Relaxed structures from a DFT study of Zn on Si's site near the interface of amorphous SiO2 on amorphous InGaZnO4 (model 2)

They can include metastable forms and reference structures, such as a clean host or a free molecule. Learned potentials proposed many of the starting structures, and made any amorphous part.

A periodic cell (Ga20In20O150Si34Zn21, net moment 2 μB), relaxed in r2SCAN:
245
Lattice="11 0 0 0 11 0 0 0 26.7144" pbc="T T T"
O 4.721 3.167 0.011
In 10.926 8.97 0.047
In 8.358 5.719 0.091
O 6.934 1.411 0.217
O 3.466 8.957 0.178
Zn 8.973 1.129 0.275
O 7.206 3.912 0.587
Zn 10.701 3.476 0.652
O 6.696 6.857 0.74
O 6.774 9.429 0.866
Zn 5.843 0.092 0.972
O 9.682 10.497 1.025
Ga 2.505 10.418 1.174
Zn 2.591 7.475 1.258
O 9.662 7.758 1.271
O 3.92 6.171 1.687
O 9.507 2.355 1.817
Zn 2.342 2.477 1.765
O 1.36 9.103 1.849
O 4.192 10.971 1.815
O 1.012 4.002 2.03
O 9.064 5.28 2.106
O 1.606 0.775 2.227
Zn 10.664 6.532 2.349
In 8.433 9.179 2.276
Zn 10.56 0.697 2.455
In 7.88 3.398 2.62
In 5.689 6.602 2.58
O 3.494 3.253 3.032
O 1.449 6.772 2.954
In 2.811 5.186 3.199
O 6.601 1.967 3.42
O 7.441 7.599 3.451
Ga 4.552 10.198 3.486
O 6.732 5.03 3.647
O 8.948 10.797 3.57
Ga 1.566 8.532 3.665
O 3.479 8.719 3.714
O 6.372 10.139 3.729
In 0.054 3.584 3.826
Ga 8.474 5.949 3.845
Zn 4.812 2.352 4.048
Zn 1.909 0.822 4.322
O 0.128 1.601 4.282
O 9.128 4.027 4.426
O 4.415 6.208 4.415
O 10.039 6.722 4.433
O 3.864 0.572 4.518
Ga 7.327 0.616 4.466
O 0.834 9.977 4.647
O 1.537 4.619 5.094
Zn 6.888 8.617 5.122
Zn 10.086 0.018 5.158
Ga 5.721 5.109 5.332
Ga 3.698 7.675 5.439
O 1.769 7.757 5.548
O 4.582 3.59 5.644
O 8.668 1.263 5.688
O 5.022 8.981 5.929
Ga 2.759 3.59 6.133
In 0.227 6.291 6.131
O 6.628 6.701 6.126
O 8.324 9.527 6.08
O 6.224 0.918 6.218
O 2.318 1.778 6.255
In 9.044 3.239 6.437
O 7.048 4.194 6.401
In 4.331 0.013 6.519
Ga 1.078 9.438 6.487
O 10.96 10.956 6.931
O 3.961 6.652 7.022
O 9.543 5.289 7.143
Zn 6.117 2.68 7.243
Zn 7.86 0.354 7.338
Ga 7.726 5.773 7.322
O 2.675 9.877 7.264
Ga 0.878 1.468 7.428
O 10.869 2.995 7.47
Zn 5.545 7.724 7.489
O 10.866 8.303 7.469
Ga 9.041 8.803 7.58
O 2.79 4.076 7.9
O 8.01 2.246 8.13
O 1.073 6.078 8.198
Ga 2.966 5.92 8.355
O 8.182 7.379 8.354
O 4.417 0.636 8.559
Zn 0.053 4.474 8.734
O 8.374 10.1 8.782
Zn 3.339 2.471 8.856
O 5.404 3.058 8.994
O 5.418 8.801 8.993
O 1.664 1.4 9.097
O 7.195 5.207 9.065
Ga 0.668 7.801 9.241
In 3.518 9.725 9.179
O 2.579 7.753 9.552
Ga 8.603 2.686 9.816
O 4.171 5.752 9.791
Ga 8.72 6.144 9.802
Ga 5.651 4.643 9.919
Zn 9.823 10.553 10.032
O 0.493 9.553 10.073
O 9.962 1.487 10.162
O 9.488 4.361 10.171
O 10.333 7.037 10.23
In 7.008 8.924 10.297
In 5.282 1.337 10.421
Ga 0.69 1.978 10.531
O 3.694 2.652 10.825
O 1.038 3.812 10.798
O 3.485 10.632 11.05
O 7.353 2.145 11.102
Ga 3.695 7.102 11.101
O 7.897 7.109 11.155
O 6.092 10.622 11.303
O 8.722 9.732 11.521
Ga 2.735 3.933 11.63
O 5.898 4.747 11.754
O 5.325 7.891 11.778
In 1.572 10.135 11.763
Zn 10.589 4.674 11.924
O 0.926 1.126 12.13
O 2.967 5.71 12.194
In 9.686 7.949 12.213
O 2.739 8.29 12.288
In 7.624 0.385 12.453
Zn 6.941 3.401 12.656
In 6.707 6.433 12.736
In 4.421 9.666 12.72
O 10.805 6.31 12.847
Zn 1.469 7.1 13.194
O 0.342 9.062 13.339
O 2.624 3.449 13.409
O 6.209 1.872 13.507
O 8.1 4.737 13.527
O 10.37 3.45 13.622
O 8.188 7.631 13.779
O 2.475 10.508 13.821
O 8.974 0.66 13.882
In 1.024 2.124 13.937
O 5.621 10.511 14.149
In 3.49 5.149 14.202
O 5.249 6.391 14.309
Si 1.178 9.87 14.515
Si 9.196 4.1 14.571
Si 5.649 1.005 14.765
O 0.214 0.103 15.01
O 2.202 6.539 15.108
Si 9.572 10.964 15.172
O 4.21 1.535 15.307
Si 8.154 8.15 15.308
O 9.105 9.442 15.411
O 8.335 3.042 15.46
Si 5.337 7.386 15.621
O 6.578 8.382 15.634
O 9.875 5.05 15.717
O 4.016 8.311 15.675
O 1.753 2.539 15.776
O 1.448 8.946 15.812
O 6.655 1.122 16.046
O 4.064 4.067 16.028
Si 2.531 7.789 16.108
Si 3.281 2.52 16.166
O 9.246 0.797 16.509
Si 8.026 1.85 16.502
O 8.579 7.124 16.457
O 5.358 6.315 16.834
Si 9.38 5.86 17.033
Si 4.823 4.875 17.286
O 2.594 7.517 17.693
O 3.36 2.261 17.753
O 5.997 3.97 17.849
O 7.977 2.385 18.026
O 8.404 4.994 17.998
O 10.568 6.419 17.967
O 3.706 5.119 18.389
Si 7.458 3.816 18.546
O 0.914 1.594 18.814
Si 2.474 2.065 19.081
Si 2.475 7.948 19.247
O 9.945 10.369 19.161
O 3.06 9.422 19.514
Si 10.666 6.821 19.556
Si 10.959 0.566 19.697
O 0.967 7.777 19.704
O 3.291 0.975 19.929
O 2.559 3.473 19.925
Si 3.554 4.767 19.944
O 9.498 7.865 20.013
O 7.321 3.811 20.152
O 3.401 7.074 20.331
Si 9.258 9.417 20.347
O 10.638 5.497 20.428
Si 2.666 10.621 20.538
O 9.945 1.501 20.581
O 1.069 10.764 20.564
O 4.973 4.767 20.674
O 2.587 5.879 20.666
O 7.662 9.473 20.733
Zn 0.481 4.078 21.056
Si 6.357 4.276 21.373
O 9.831 10.174 21.716
Si 9.377 0.756 21.928
O 1.105 2.612 21.897
O 3.162 10.457 22.038
O 7.758 0.713 22.059
Si 7.233 10.151 22.168
O 5.852 3.059 22.303
O 7.148 5.365 22.259
O 5.649 9.948 22.315
Si 4.37 10.559 23.084
O 10.037 1.487 23.191
Si 0.525 2.159 23.301
O 8.742 7.268 23.308
O 9.535 4.838 23.391
Si 8.161 5.754 23.488
O 4.806 1.028 23.577
O 7.883 9.65 23.572
Si 5.271 2.556 23.704
O 1.422 1.115 24.164
O 3.925 3.336 24.239
O 0.5 3.435 24.294
O 0.826 5.958 24.3
Si 8.833 8.553 24.301
O 3.844 9.792 24.388
Si 10.699 4.801 24.509
O 6.431 2.785 24.82
O 3.13 7.259 24.836
O 10.274 9.031 24.795
O 7.503 5.543 24.919
Si 1.953 6.302 25.415
Si 3.934 8.554 25.404
O 5.514 8.211 25.465
O 8.093 8.13 25.713
Si 1.193 1.19 25.767
Si 3.414 3.478 25.769
O 2.648 4.887 25.946
O 10.152 4.821 26.055
O 10.774 1.775 26.274
O 2.378 2.282 26.342
Si 6.324 2.874 26.437
O 1.472 10.716 26.358
Si 6.704 8.187 26.522
O 1.214 7.081 26.625

A periodic cell (Ga20In20O150Si34Zn21, net moment 2 μB), relaxed in r2SCAN:
245
Lattice="11 0 0 0 11 0 0 0 26.7144" pbc="T T T"
In 8.382 5.769 0.118
O 3.457 9.043 0.084
In 10.969 9 0.101
O 6.95 1.448 0.184
Zn 8.973 1.156 0.285
Zn 10.689 3.514 0.649
O 7.198 3.956 0.6
O 6.681 6.895 0.746
O 6.752 9.464 0.909
Zn 5.856 0.152 0.968
Ga 2.522 10.477 1.149
O 9.687 10.529 1.056
Zn 2.635 7.533 1.221
O 9.694 7.789 1.307
O 3.93 6.225 1.69
O 9.507 2.391 1.83
Zn 2.329 2.52 1.758
O 1.424 9.129 1.841
O 4.208 10.996 1.809
O 1.004 4.039 2.028
O 9.07 5.311 2.114
O 1.613 0.812 2.223
In 8.434 9.204 2.292
Zn 10.678 6.55 2.383
Zn 10.559 0.735 2.472
In 7.874 3.428 2.625
In 5.696 6.64 2.595
O 3.507 3.299 3.001
O 1.463 6.808 2.958
In 2.818 5.226 3.193
O 6.592 1.988 3.408
O 7.449 7.627 3.463
Ga 4.564 10.231 3.483
O 8.953 10.829 3.575
O 6.735 5.059 3.654
Ga 1.601 8.557 3.667
O 3.509 8.745 3.733
In 0.057 3.605 3.828
O 6.377 10.164 3.754
Ga 8.475 5.975 3.858
Zn 4.802 2.383 4.039
Zn 1.913 0.837 4.314
O 0.133 1.623 4.287
O 9.129 4.055 4.425
O 4.42 6.238 4.426
O 10.044 6.742 4.444
O 3.868 0.6 4.513
Ga 7.318 0.652 4.475
O 0.85 9.995 4.641
O 1.54 4.644 5.093
Zn 6.887 8.644 5.137
Zn 10.078 0.031 5.168
Ga 5.723 5.138 5.34
Ga 3.713 7.701 5.465
O 4.581 3.618 5.637
O 1.786 7.778 5.557
O 8.662 1.29 5.685
O 5.033 9.004 5.972
Ga 2.763 3.621 6.135
In 0.236 6.317 6.135
O 6.638 6.731 6.135
O 8.341 9.55 6.072
O 6.212 0.946 6.223
O 2.334 1.804 6.248
In 9.044 3.264 6.427
O 7.045 4.225 6.406
In 4.321 0.043 6.525
Ga 1.085 9.458 6.486
O 10.97 10.978 6.926
O 3.973 6.667 7.043
Zn 6.111 2.708 7.244
O 9.544 5.313 7.15
Zn 7.851 0.385 7.335
Ga 7.729 5.795 7.334
O 2.679 9.892 7.272
Ga 0.885 1.496 7.405
O 10.874 3.023 7.456
Zn 5.558 7.74 7.517
O 10.863 8.316 7.455
Ga 9.042 8.823 7.576
O 2.796 4.101 7.903
O 8 2.286 8.105
O 1.074 6.105 8.205
Ga 2.97 5.943 8.376
O 8.178 7.408 8.369
O 4.433 0.624 8.581
Zn 0.038 4.506 8.725
O 8.368 10.125 8.771
Zn 3.361 2.495 8.857
O 5.396 3.061 9.002
O 1.684 1.432 9.068
O 7.184 5.239 9.076
O 5.404 8.749 9.069
Ga 0.666 7.818 9.24
In 3.522 9.725 9.19
O 2.582 7.754 9.576
Ga 8.593 2.726 9.784
O 4.152 5.742 9.829
Ga 8.707 6.184 9.827
Ga 5.647 4.647 9.928
O 0.537 9.599 9.992
Zn 9.855 10.57 9.985
O 9.951 1.515 10.086
O 9.474 4.397 10.171
O 10.319 7.091 10.247
In 7.031 8.956 10.307
In 5.257 1.319 10.466
Ga 0.672 2.018 10.465
O 3.682 2.667 10.836
O 1.017 3.847 10.768
O 7.366 2.169 11.067
Ga 3.698 7.112 11.136
O 3.517 10.631 11.077
O 7.878 7.135 11.197
O 6.12 10.619 11.346
O 8.76 9.756 11.495
Ga 2.713 3.966 11.606
In 1.569 10.153 11.723
O 5.915 4.742 11.753
Zn 10.559 4.685 11.93
O 5.295 7.866 11.899
O 0.842 1.123 12.042
O 2.969 5.722 12.231
In 9.658 7.963 12.259
O 2.699 8.315 12.302
In 7.719 0.431 12.386
Zn 6.967 3.409 12.65
In 6.696 6.416 12.784
In 4.404 9.658 12.79
O 10.782 6.315 12.864
Zn 1.477 7.045 13.143
O 0.244 9.143 13.251
O 6.293 1.814 13.427
O 2.501 3.458 13.365
O 10.313 3.491 13.629
O 8.082 4.772 13.553
In 0.903 2.092 13.838
O 2.351 10.606 13.784
O 8.973 0.766 13.896
O 8.177 7.599 13.868
O 5.563 10.504 14.245
In 3.443 5.045 14.253
O 5.308 6.114 14.419
Si 1.064 9.915 14.451
Si 9.166 4.135 14.611
Si 5.634 1.047 14.7
O 4.187 1.735 14.967
O 0.101 0.073 15.076
O 2.181 6.499 15.073
Si 9.462 0.03 15.215
Si 8.169 8.112 15.402
O 4.063 8.254 15.362
O 8.866 9.553 15.405
O 8.272 3.096 15.482
O 1.615 2.447 15.663
Si 5.273 7.199 15.653
O 1.423 8.913 15.652
O 9.851 5.045 15.8
Si 2.574 7.835 15.914
O 6.606 8.041 15.861
Si 3.153 2.366 16.013
O 6.523 1.252 16.058
O 3.734 3.979 16.22
Si 7.912 1.937 16.543
O 9.101 0.848 16.559
O 8.941 7.291 16.556
O 4.87 6.273 16.924
Si 9.422 5.87 17.131
O 3.223 1.562 17.395
Si 4.492 4.793 17.447
O 2.733 7.765 17.503
O 5.84 4.034 17.798
O 8.242 5.141 17.976
O 7.851 2.525 18.055
O 0.796 0.418 18.237
O 10.612 6.176 18.221
Si 1.956 1.602 18.418
O 1.233 3.012 18.538
Si 7.283 3.958 18.526
O 3.541 4.868 18.749
Si 2.81 8.195 19.044
O 9.943 9.608 19.306
O 3.261 9.692 19.393
Si 10.968 10.871 19.52
Si 0.174 6.757 19.618
O 1.315 7.866 19.568
O 2.779 1.251 19.797
O 3.858 7.236 19.81
O 7.071 4.073 20.119
Si 3.644 5.683 20.146
O 0.978 5.371 20.218
O 10.075 1.022 20.285
Zn 0.985 3.3 20.313
Si 2.672 10.793 20.458
O 10.01 7.35 20.582
O 1.11 10.432 20.601
Si 9.432 8.876 20.701
O 2.204 5.515 21.028
O 7.836 8.877 21.032
O 4.846 5.203 21.068
Si 6.261 4.497 21.463
Si 9.495 0.52 21.74
O 7.867 0.43 21.751
O 1.301 2.542 21.896
O 9.955 9.922 21.867
O 3.37 10.794 21.883
Si 7.314 9.943 22.187
O 5.833 3.18 22.293
O 7.17 5.502 22.32
O 5.716 9.831 22.257
O 10.056 1.473 22.897
Si 4.497 10.597 22.997
Si 0.527 2.14 23.197
O 9.527 4.94 23.388
O 8.779 7.372 23.391
Si 8.183 5.859 23.547
O 5.076 0.993 23.57
Si 5.329 2.576 23.691
O 7.889 9.74 23.697
O 1.331 1.09 24.151
O 3.922 3.232 24.223
O 0.404 3.398 24.207
O 3.841 9.776 24.215
O 0.869 5.936 24.291
Si 8.861 8.641 24.403
Si 10.708 4.808 24.475
O 6.468 2.896 24.809
O 3.167 7.272 24.808
O 10.305 9.116 24.871
O 7.509 5.64 24.967
Si 3.947 8.608 25.325
Si 1.994 6.307 25.396
O 5.538 8.304 25.447
Si 1.141 1.217 25.746
Si 3.42 3.453 25.745
O 8.119 8.195 25.798
O 2.704 4.89 25.906
O 10.164 4.84 26.031
O 10.735 1.812 26.27
O 2.343 2.301 26.317
Si 6.339 2.92 26.428
O 1.441 10.76 26.37
Si 6.693 8.236 26.547
O 1.26 7.09 26.609
O 4.723 3.146 26.709

A periodic cell (Ga20In20O150Si34Zn21, charge -2), relaxed in r2SCAN:
245
Lattice="11 0 0 0 11 0 0 0 26.7144" pbc="T T T"
In 8.42 5.719 0.027
O 6.974 1.425 0.134
In -0.001 9.049 0.062
Zn 9.019 1.166 0.23
O 3.545 9.067 0.161
O 7.252 3.912 0.516
Zn 10.753 3.506 0.629
O 6.738 6.866 0.725
Zn 5.883 0.115 0.913
O 6.804 9.44 0.904
O 9.735 10.559 1.012
Zn 2.671 7.568 1.227
Ga 2.561 10.506 1.157
O 9.769 7.844 1.33
Zn 2.38 2.536 1.723
O 3.966 6.252 1.696
O 4.253 0.049 1.815
O 9.552 2.412 1.829
O 1.464 9.16 1.854
O 1.042 4.069 2.037
O 9.086 5.33 2.07
O 1.647 0.843 2.222
Zn 10.728 6.553 2.331
In 8.498 9.238 2.265
Zn 10.575 0.726 2.453
In 7.889 3.439 2.57
In 5.74 6.66 2.568
O 3.54 3.315 2.987
O 1.496 6.818 2.962
In 2.842 5.234 3.178
O 6.616 2.013 3.396
O 7.475 7.639 3.45
Ga 4.582 10.263 3.481
O 6.758 5.067 3.626
O 8.946 10.819 3.556
Ga 1.638 8.575 3.659
O 3.548 8.757 3.731
In 0.053 3.595 3.788
Ga 8.508 5.986 3.812
O 6.381 10.187 3.774
Zn 4.825 2.385 4.035
Zn 1.924 0.83 4.292
O 0.161 1.636 4.285
Ga 7.381 0.669 4.437
O 9.148 4.08 4.401
O 4.443 6.25 4.413
O 10.072 6.742 4.425
O 3.874 0.619 4.516
O 0.926 10.005 4.639
O 1.535 4.636 5.085
Zn 6.899 8.674 5.113
Zn 10.091 0.084 5.163
Ga 5.738 5.139 5.313
Ga 3.732 7.707 5.456
O 4.571 3.643 5.609
O 1.804 7.768 5.559
O 8.643 1.349 5.665
O 5.043 9.008 5.974
Ga 2.764 3.623 6.133
In 0.247 6.32 6.119
O 6.65 6.734 6.108
O 8.325 9.569 6.087
O 6.184 0.963 6.246
O 2.362 1.805 6.288
In 9.05 3.258 6.414
O 7.048 4.226 6.387
In 4.32 0.059 6.531
Ga 1.097 9.477 6.477
O 10.989 10.97 6.945
O 3.986 6.668 7.034
O 9.553 5.312 7.114
Zn 7.866 0.403 7.298
Zn 6.151 2.699 7.252
Ga 7.743 5.799 7.3
O 2.697 9.88 7.277
Ga 0.888 1.488 7.418
O 10.894 3.029 7.439
O 10.868 8.318 7.438
Zn 5.58 7.74 7.491
Ga 9.05 8.844 7.575
O 2.797 4.121 7.895
O 8.042 2.291 8.124
O 1.064 6.098 8.185
O 8.192 7.408 8.335
Ga 2.966 5.963 8.364
O 4.422 0.623 8.597
Zn 0.054 4.487 8.729
O 8.366 10.134 8.772
Zn 3.34 2.503 8.851
O 5.395 3.077 8.982
O 7.178 5.253 9.037
O 5.408 8.74 9.044
O 1.674 1.427 9.086
Ga 0.65 7.821 9.223
In 3.536 9.722 9.196
O 2.562 7.75 9.548
Ga 8.604 2.705 9.804
O 4.148 5.755 9.817
Ga 8.695 6.178 9.803
Ga 5.646 4.658 9.898
O 0.487 9.584 10.013
Zn 9.814 10.582 10.023
O 9.972 1.515 10.138
O 9.475 4.393 10.153
O 10.303 7.082 10.217
In 7.013 8.954 10.301
In 5.282 1.374 10.431
Ga 0.701 1.995 10.515
O 3.676 2.656 10.829
O 1.031 3.835 10.771
O 7.359 2.157 11.078
Ga 3.674 7.084 11.146
O 3.465 10.587 11.08
O 7.849 7.121 11.158
O 6.08 10.638 11.272
O 8.708 9.739 11.504
Ga 2.732 3.947 11.633
O 5.925 4.742 11.716
In 1.532 10.116 11.737
Zn 10.56 4.658 11.923
O 5.272 7.886 11.864
O 0.898 1.113 12.096
In 9.639 7.947 12.241
O 2.984 5.692 12.252
O 2.663 8.264 12.28
In 7.59 0.384 12.449
Zn 6.97 3.412 12.647
O 10.774 6.306 12.819
In 6.653 6.419 12.768
In 4.333 9.632 12.804
Zn 1.468 7.008 13.198
O 0.254 9.095 13.262
O 6.195 1.865 13.425
O 2.534 3.43 13.378
O 8.091 4.762 13.512
O 10.328 3.471 13.593
O 8.985 0.702 13.819
O 8.128 7.605 13.784
O 2.405 10.483 13.803
In 0.937 2.096 13.907
O 5.598 10.529 14.137
In 3.419 5.012 14.337
O 5.23 6.196 14.375
Si 1.092 9.845 14.476
Si 9.177 4.126 14.58
Si 5.591 1.051 14.707
O 0.14 0.068 15.002
O 4.138 1.638 15.093
O 2.121 6.466 15.083
Si 9.494 10.975 15.14
Si 8.099 8.11 15.327
O 8.939 9.481 15.32
O 8.301 3.042 15.41
O 3.952 8.223 15.528
O 1.653 2.538 15.708
O 9.856 5.056 15.728
Si 5.238 7.236 15.665
O 6.514 8.196 15.688
O 1.36 8.862 15.71
O 6.563 1.202 16.001
Si 2.467 7.743 16.06
Si 3.168 2.396 16.153
O 3.859 3.983 16.228
O 9.135 0.786 16.47
Si 7.957 1.884 16.484
O 8.706 7.181 16.461
O 5.058 6.246 16.917
Si 9.405 5.864 17.087
Si 4.641 4.785 17.501
O 3.222 1.688 17.563
O 2.539 7.545 17.625
O 5.958 3.95 17.822
O 8.308 5.031 17.93
O 7.942 2.413 17.994
O 10.557 6.349 18.074
O 0.739 0.785 18.395
Si 7.414 3.838 18.536
Si 2.039 1.81 18.724
O 3.694 4.905 18.743
O 1.512 3.259 18.908
Si 2.535 7.957 19.218
O 9.792 9.947 19.223
O 2.934 9.508 19.428
Si 10.839 0.164 19.585
Si 10.781 6.613 19.712
O 1.074 7.613 19.76
O 2.911 1.097 19.916
O 3.67 7.143 19.987
O 7.351 3.815 20.138
Si 3.833 5.549 20.27
O 9.575 7.577 20.295
O 9.896 1.218 20.415
O 10.85 5.294 20.534
Si 9.224 9.113 20.529
Si 2.516 10.664 20.5
O 5.414 5.439 20.632
O 0.92 10.556 20.643
Zn 1.257 4.013 20.674
O 7.629 9.191 20.914
Si 6.497 4.513 21.336
O 2.868 4.902 21.298
O 1.223 2.432 21.783
O 9.768 10.013 21.828
Si 9.409 0.646 21.857
O 7.777 0.616 22.016
O 3.165 10.485 21.959
O 5.789 3.365 22.245
O 7.423 5.456 22.237
Si 7.234 10.08 22.233
O 5.644 9.952 22.36
Si 4.353 10.657 23.002
O 10.076 1.461 23.071
Si 0.591 2.124 23.155
O 4.796 1.166 23.371
O 9.648 4.88 23.435
O 8.924 7.348 23.392
Si 8.336 5.83 23.497
Si 5.24 2.693 23.579
O 7.825 9.66 23.703
O 1.413 1.081 24.143
O 0.583 3.392 24.216
O 3.913 3.408 24.228
O 0.952 5.964 24.313
Si 8.898 8.639 24.36
O 3.887 9.935 24.381
Si 10.847 4.781 24.474
O 6.409 2.827 24.733
O 7.572 5.613 24.889
O 3.211 7.353 24.85
O 10.306 9.2 24.854
Si 2.049 6.364 25.415
Si 4.003 8.677 25.371
O 5.584 8.318 25.463
Si 1.199 1.241 25.718
Si 3.443 3.527 25.753
O 8.187 8.148 25.784
O 10.272 4.84 26.038
O 2.743 4.964 26.001
O 10.79 1.822 26.269
O 2.379 2.35 26.327
Si 6.351 2.889 26.347
O 1.502 10.79 26.375
Si 6.763 8.214 26.528
O 1.292 7.156 26.618
O 4.755 3.169 26.699

A periodic cell (Ga20In20O150Si34Zn21), relaxed in r2SCAN:
245
Lattice="11 0 0 0 11 0 0 0 26.7144" pbc="T T T"
O 4.817 3.321 -0.003
In 8.47 5.8 0.046
In 0.025 9.106 0.044
O 3.557 9.147 0.131
Zn 9.108 1.238 0.186
O 7.017 1.506 0.205
O 7.319 3.998 0.519
Zn 10.806 3.593 0.573
O 6.804 6.947 0.726
O 6.819 9.515 0.923
Zn 5.946 0.217 1.034
O 9.793 10.621 0.957
Ga 2.583 10.605 1.099
Zn 2.704 7.648 1.227
O 9.774 7.874 1.278
O 9.606 2.467 1.727
Zn 2.408 2.619 1.733
O 4.001 6.324 1.675
O 4.263 0.106 1.82
O 1.477 9.259 1.803
O 1.063 4.139 2.007
O 9.138 5.369 2.059
O 1.663 0.926 2.158
Zn 10.74 6.617 2.346
In 8.527 9.273 2.252
Zn 10.602 0.784 2.435
In 7.943 3.457 2.565
In 5.775 6.701 2.567
O 1.526 6.9 2.913
O 3.594 3.398 2.958
In 2.878 5.311 3.177
O 6.632 2.037 3.357
O 7.509 7.675 3.451
Ga 4.578 10.304 3.485
O 8.965 10.863 3.514
O 6.786 5.1 3.619
Ga 1.651 8.647 3.631
O 3.549 8.799 3.722
In 0.103 3.662 3.785
Ga 8.525 6.01 3.81
O 6.382 10.218 3.767
Zn 4.84 2.426 4.03
O 0.173 1.684 4.236
Zn 1.937 0.879 4.288
Ga 7.379 0.694 4.422
O 9.169 4.087 4.369
O 4.466 6.299 4.407
O 10.104 6.748 4.406
O 3.882 0.663 4.521
O 0.935 10.057 4.623
Zn 10.108 0.123 5.139
O 1.567 4.682 5.074
Zn 6.893 8.694 5.119
Ga 5.75 5.169 5.311
Ga 3.724 7.739 5.462
O 1.793 7.809 5.538
O 8.642 1.358 5.64
O 4.579 3.679 5.598
O 5.044 9.027 5.979
Ga 2.779 3.649 6.139
In 0.254 6.358 6.127
O 6.645 6.75 6.13
O 8.323 9.582 6.093
O 6.178 0.983 6.251
O 2.358 1.832 6.272
In 9.041 3.269 6.388
O 7.052 4.237 6.387
In 4.318 0.072 6.548
Ga 1.095 9.497 6.473
O 10.989 10.989 6.928
O 3.957 6.69 7.037
O 9.547 5.328 7.096
Zn 7.869 0.401 7.283
Zn 6.152 2.713 7.267
Ga 7.732 5.804 7.321
O 2.695 9.884 7.285
Ga 0.893 1.505 7.407
O 10.88 3.032 7.415
Zn 5.556 7.753 7.509
O 10.867 8.332 7.451
Ga 9.042 8.838 7.575
O 2.799 4.123 7.906
O 8.048 2.287 8.104
O 1.048 6.099 8.189
Ga 2.957 5.966 8.376
O 8.187 7.409 8.365
O 4.41 0.585 8.634
Zn 0.001 4.501 8.679
O 8.371 10.131 8.782
Zn 3.338 2.512 8.89
O 5.377 3.049 9.001
O 1.671 1.426 9.078
O 7.157 5.245 9.058
O 5.391 8.72 9.087
Ga 0.635 7.804 9.249
In 3.501 9.699 9.224
O 2.546 7.721 9.578
Ga 8.606 2.695 9.781
O 4.129 5.737 9.832
Ga 8.67 6.173 9.834
Ga 5.62 4.636 9.911
Zn 9.86 10.536 9.995
O 9.473 4.383 10.127
O 0.53 9.564 10.054
O 9.94 1.478 10.177
O 10.286 7.07 10.254
In 7.035 8.946 10.292
In 5.277 1.306 10.451
Ga 0.687 1.927 10.52
O 1.01 3.757 10.815
O 3.681 2.602 10.883
O 7.356 2.147 11.056
O 3.455 10.528 11.14
Ga 3.626 7.026 11.181
O 7.808 7.098 11.2
O 6.129 10.601 11.343
O 8.767 9.7 11.509
Ga 2.689 3.856 11.687
O 5.851 4.699 11.744
In 1.522 10.021 11.847
Zn 10.556 4.633 11.887
O 5.214 7.807 11.938
O 0.872 1.019 12.101
O 2.945 5.615 12.281
In 9.58 7.884 12.297
O 2.629 8.189 12.336
In 7.762 0.411 12.365
Zn 6.874 3.348 12.636
In 6.572 6.372 12.808
In 4.36 9.587 12.819
O 10.7 6.234 12.865
Zn 1.381 6.983 13.253
O 6.33 1.703 13.437
O 2.388 3.38 13.441
O 0.235 8.926 13.416
O 7.984 4.739 13.494
O 10.237 3.452 13.578
O 9.134 0.731 13.803
O 8 7.598 13.837
In 0.765 2.021 13.882
O 2.349 10.36 13.919
In 3.334 4.964 14.332
O 5.519 10.406 14.284
Si 9.073 4.1 14.534
O 5.166 6.056 14.526
Si 1.062 9.704 14.627
Si 5.625 0.958 14.706
O 4.182 1.68 14.902
O 2.033 6.365 15.161
O 0.068 10.87 15.163
Si 9.437 10.962 15.172
O 8.587 9.607 15.313
O 8.202 3.023 15.378
Si 7.985 8.123 15.366
O 1.575 2.226 15.692
O 9.721 5.031 15.707
O 3.901 8.043 15.824
Si 5.158 7.024 15.864
O 6.472 7.925 15.935
O 1.355 8.754 15.904
Si 3.127 2.213 15.99
O 6.517 1.183 16.064
Si 2.389 7.563 16.221
O 3.651 3.834 16.255
O 8.89 7.338 16.429
O 9.114 0.829 16.491
Si 7.913 1.898 16.495
Si 9.223 5.876 16.999
O 4.867 6.012 17.114
O 3.337 1.39 17.344
Si 4.448 4.508 17.546
O 7.932 5.182 17.714
O 5.784 3.694 17.829
O 2.389 7.174 17.792
O 7.988 2.536 17.988
O 0.939 0.178 18.118
O 10.325 6.083 18.145
Si 7.263 3.903 18.446
Si 2.178 1.24 18.469
O 1.488 2.63 18.759
O 3.549 4.38 18.87
O 9.834 9.634 19.163
Si 2.281 7.493 19.39
Si 10.994 10.763 19.359
O 3.093 0.562 19.642
Si 10.515 6.482 19.726
O 0.725 7.566 19.746
Zn 0.458 3.605 19.821
O 3.072 8.848 19.791
O 10.18 1.031 20.047
O 7.225 4.075 20.052
O 2.799 6.291 20.342
Si 3.515 4.868 20.415
O 9.34 7.397 20.413
O 10.741 5.104 20.5
O 1.053 10.292 20.513
Si 2.661 10.266 20.493
Si 9.21 9.004 20.558
O 4.996 5.147 20.957
O 7.666 9.315 20.959
Si 6.427 4.522 21.398
O 1.695 2.935 21.545
Si 9.717 0.644 21.573
O 2.913 3.787 21.596
O 9.919 9.997 21.718
O 8.121 0.784 21.873
O 3.242 10.451 21.974
O 7.279 5.59 22.234
Si 7.392 10.334 22.22
O 6.017 3.243 22.294
O 5.798 10.359 22.314
O 10.611 1.664 22.465
Si 0.934 2.421 22.998
Si 4.418 10.786 23.014
O 9.622 5.125 23.343
O 8.758 7.543 23.324
O 4.625 1.33 23.42
Si 8.251 5.998 23.476
Si 5.311 2.76 23.648
O 7.958 9.946 23.696
O 0.655 3.682 23.922
O 1.669 1.401 24.017
O 4.063 3.65 24.235
O 0.952 6.168 24.253
Si 10.835 4.995 24.374
Si 8.904 8.792 24.353
O 4.034 10.017 24.369
O 6.477 2.814 24.786
O 3.22 7.489 24.771
O 10.369 9.232 24.803
O 7.585 5.728 24.898
Si 2.064 6.519 25.371
Si 4.053 8.756 25.364
O 5.613 8.339 25.47
Si 1.323 1.415 25.625
Si 3.532 3.716 25.759
O 8.196 8.32 25.761
O 10.302 4.908 25.932
O 2.766 5.125 25.941
O 10.86 1.964 26.052
O 1.62 10.957 26.24
O 2.442 2.539 26.264
Si 6.405 2.957 26.402
Si 6.789 8.3 26.543
O 1.32 7.278 26.587
